Formula	Space group	Case	Theory	Remark	Result
PdTeI2	P2_1/m	+2.25% [100]/[010] shear strain	r2SCAN+D3(BJ)	doubtful: this method may have relaxed the cell to another structure than the given one	average distance from each atom to its closest neighbor 2.777 Å; smallest first-neighbour distance of palladium 2.607 Å; distance from Pd to its farthest first-shell neighbor 2.876 Å
PbZn2Au	P4/mmm	in the unit cell of AuZn2Ga	r²SCAN	-	average distance from each atom to its closest neighbor 2.511 Å; average Pb-site bond length (10 nearest neighbors) 2.791 Å
TaSr2O4	I4/mmm	ε = +3% along [100], all other strain components zero	r²SCAN	-	average distance from each atom to its closest neighbor 2.153 Å; smallest first-neighbour distance of oxygen 2.012 Å; distance from O to its farthest first-shell neighbor 2.072 Å
3R-moly disulfide	R3m	+6.75% [11-20]/[0001] shear strain	HSE06+D3	-	average distance from each atom to its closest neighbor 2.378 Å; smallest first-neighbour distance of sulfur 2.377 Å; distance from S to its farthest first-shell neighbor 2.384 Å
Co4Fe4N	I4/mmm	+3.6% [110]/[001] shear strain	GGA-PBEsol	-	average distance from each atom to its closest neighbor 1.992 Å; smallest first-neighbour distance of cobalt 1.838 Å; distance from Co to its farthest first-shell neighbor 3.173 Å
wolframite-type nickel tungsten oxide	-	ε = +4.5% along [010], all other strain components zero	HSE	-	average distance from each atom to its closest neighbor 1.877 Å; smallest first-neighbour distance of oxygen 1.802 Å; distance from O to its farthest first-shell neighbor 2.193 Å
C6Cl4O2	P2_1/c	+1.5% biaxial strain in (001), no Poisson relaxation	HSE06+D3	-	average distance from each atom to its closest neighbor 1.413 Å; smallest first-neighbour distance of oxygen 1.212 Å; distance from O to its farthest first-shell neighbor 1.212 Å
Os2Pu	P6_3/mmc	+1.5% [1-100]/[11-20] shear strain	GGA-PBEsol	-	average distance from each atom to its closest neighbor 2.739 Å; smallest first-neighbour distance of osmium 2.557 Å; distance from Os to its farthest first-shell neighbor 2.723 Å
TiZr3SSe7	P3m1	+3.6% biaxial strain in the (0001) plane, other dimensions held	HSE06+D3	-	average distance from each atom to its closest neighbor 2.659 Å; smallest first-neighbour distance of titanium 2.614 Å; distance from Ti to its farthest first-shell neighbor 2.615 Å
RbAg2PS4	I-42m	on the lattice of KAg2PS4	GGA-PBEsol	-	average distance from each atom to its closest neighbor 2.311 Å; average Rb-site bond length (8 nearest neighbors) 3.276 Å
Zr2SiC	P6_3/mmc	in the unit cell of Zr2GaC	r²SCAN	-	average distance from each atom to its closest neighbor 2.483 Å; average Si-site bond length (12 nearest neighbors) 3.137 Å
Pd5CdSb	P4/mmm	on the lattice of Pd5InSb	r²SCAN	-	average distance from each atom to its closest neighbor 2.693 Å; average Cd-site bond length (12 nearest neighbors) 2.857 Å
Ba2MgUO6	Fm-3m	+3% biaxial strain in the (111) plane, other dimensions held	r²SCAN	-	average distance from each atom to its closest neighbor 2.286 Å; smallest first-neighbour distance of barium 2.985 Å; distance from Ba to its farthest first-shell neighbor 3.056 Å
ilmenite-type lithium metaniobate	-	+3.6% [1-100]/[0001] shear strain	HSE	-	average distance from each atom to its closest neighbor 1.924 Å; smallest first-neighbour distance of niobium 1.872 Å; distance from Nb to its farthest first-shell neighbor 2.124 Å
C18H14O2Se2	P-1	+3% biaxial strain in (001), no Poisson relaxation	HSE06+D3	-	average distance from each atom to its closest neighbor 1.173 Å; smallest first-neighbour distance of carbon 1.083 Å; distance from C to its farthest first-shell neighbor 1.427 Å
Ta2BaSb2O11	Cm	in the unit cell of SrTa2Sb2O11	r²SCAN	-	average distance from each atom to its closest neighbor 1.921 Å; average Ba-site bond length (6 nearest neighbors) 2.650 Å
ReGe	P2_13	in the unit cell of MnGe	GGA-PBEsol	-	average distance from each atom to its closest neighbor 2.389 Å; average Re-site bond length (13 nearest neighbors) 2.679 Å
LiO2Br	Cmcm	in the unit cell of LiO2Cl	rev-vdW-DF2	-	average distance from each atom to its closest neighbor 1.804 Å; average Br-site bond length (2 nearest neighbors) 1.749 Å
SnMgCu4	C2/m	in the unit cell of Cu4ZnSn	r²SCAN	-	average distance from each atom to its closest neighbor 2.558 Å; average Mg-site bond length (12 nearest neighbors) 2.687 Å
SrGa6	Pm-3m	on the lattice of KGa6	r²SCAN	-	average distance from each atom to its closest neighbor 2.644 Å; average Sr-site bond length (24 nearest neighbors) 4.391 Å
CoV2	I4/mcm	in the unit cell of Nb2Co	r²SCAN	-	average distance from each atom to its closest neighbor 2.564 Å; average V-site bond length (15 nearest neighbors) 2.974 Å
scandium digermanate	C2/m	in the unit cell of Sc2Si2O7	r²SCAN	-	average distance from each atom to its closest neighbor 1.777 Å; average Ge-site bond length (4 nearest neighbors) 1.721 Å
wurtzite gallium monoarsenide	P6_3mc	+1.8% [0001]/[1-100] shear strain	HSE	-	average distance from each atom to its closest neighbor 2.451 Å; smallest first-neighbour distance of arsenic 2.449 Å; distance from As to its farthest first-shell neighbor 2.467 Å
GaIn3Te3Se	Cm	ε = +1.5% along [010], all other strain components zero	r²SCAN	-	average distance from each atom to its closest neighbor 2.954 Å; smallest first-neighbour distance of selenium 2.905 Å; distance from Se to its farthest first-shell neighbor 3.035 Å